First-principles data

underdense amorphous InGaZnO4 of density 5.24 g/cm³, O atom (bonded to 1 In, 1 Ga and 1 Zn; to 1 In, 1 Ga and 2 Zn without the defect; 3.34 Å from the defect) at interstitial H (charge +1; as a hydroxyl; nearest metals In at 2.6 Å, Zn at 2.6 Å, Ga at 2.7 Å, In at 2.8 Å and Zn at 2.8 Å) by LAK on r2SCAN geometries (remark: such values missed their lab check; a learned potential made the glass) -> NQCC C_Q for ¹⁷O 4.18 MHz